DFT results

Crystal	System	Functional	Remark	Result
isolated Nb⁰–Pd⁰ atom pair	energies in the center-of-mass system, classical scattering by the repulsive branch of the lowest state identified	scalar-relativistic CCSD(T)	not checked against measurements; less sure, as one determinant describes the pair poorly	momentum-transport cross section for collisions at 100 eV 4.57 Å²; momentum-transport cross section for collisions at 300 eV 3.04 Å²; momentum-transport cross section for collisions at 1000 eV 1.78 Å²; momentum-transport cross section for collisions at 3000 eV 0.957 Å²
α-cristobalite SiO2(101) with 4.9 Q³ silanols/nm²	surface O atom (bonded to Si, and to Si of the adsorbate; 0.3 Å below the adsorbate-free surface's top heavy atom) beside the adsorbed product of the step O-SiH3* + O3 → O-SiH2(OOOH)* (earlier: SiH3(NiPr2) binds at O-H and loses NiPr2 as HNiPr2), 0.61 nm⁻² coverage	r2SCAN ΔSCF on r2SCAN+rVV10 geometries	its lab check passed, but had no case like this; the product may have lower forms	BE(O 1s) relative to E_vac of the surface prior to adsorption (single-line experimental calibration) 538.08 eV; oxygen 1s core-electron binding energy shift (ΔCEBE) from the same level in the substrate 0.11 eV; ΔBE_initial(O 1s) vs. substrate peak 0.10 eV; final-state (screening) contribution to the O 1s binding energy shift from the substrate line 0.01 eV